Calculated properties

formula  symmetry  case  theory  remark  result
cubic SnMg₂  -  neutral Mg vacancy defect, 24-atom host supercell, Mg-rich regime  LDA  -  E_f 1.29 eV
FeW₂B₂  Immm, no. 71  -  LDA  -  D(E) averaged from about 0.4 eV below to about 0.4 eV above E_F 0.587 states/eV per atom
Ta2NbSi6  C222  (001) surface, 6.6 Å film  r²SCAN  -  D(E) averaged from about 0.2 eV below to about 0.2 eV above E_F 0.742 states/eV per atom
zinc blende SnC (110) surface  -  H-capped slab of thickness 10.7 Å  WC  doubtful: it includes the strain energy of another functional's geometry  γ (relative to bulk and molecular H₂) -0.302 J m⁻²